{"formula": "amorphous InGaZnO4 of low density (4.75 g/cm³)", "case": "O atom (bonded to 1 In and 2 Ga; 3.20 Å from the defect) at interstitial H (charge -1; as H on metal; nearest metals Ga at 1.5 Å, In at 3.0 Å, Ga at 3.2 Å, Ga at 3.4 Å and Ga at 3.5 Å)", "xc": "r²SCAN", "remark": "not checked against measurements; a learned potential made the glass; usually not the lowest form at this charge; without the cell's charged background, about 0.2 eV higher per unit of positive charge; with the core hole its sign may differ", "O 1s XPS binding energy shift (initial-state approximation) referenced to the mean of all O sites in the defect-free film [eV]": 0.06, "initial-state oxygen 1s core-electron binding energy minus that of the same atom without the defect [eV]": -0.11}
{"formula": "amorphous SiO2 with 4.1 OH per nm²", "case": "reaction O-H* + HfCp2Cl2 → O-Hf(C5H5)2Cl* + HCl (HfCp2Cl2 = dichlorobis(cyclopentadienyl)hafnium), 1.45 nm² cell, gas at 10 Pa", "xc": "transition-state theory on rev-vdW-DF2//r2SCAN+rVV10", "remark": "this method missed its lab check on sticking probabilities; a lower path may exist; one patch of a glass that a learned potential made; the slab has a lower form", "base-10 logarithm of the reverse rate coefficient in s⁻¹ at 250 °C": 10.1, "log10 of the reactive uptake coefficient at 250 °C": -4.5}